First-principles data

Within HSE06 hybrid DFT, B2 C1 S1 in Pmc21 is found to have a calculated least direct gap of 3.25 eV.
Within r2SCAN meta-GGA, FeCo11 in P-3m1 is found to have a net magnetic moment of 1.90 μB/atom.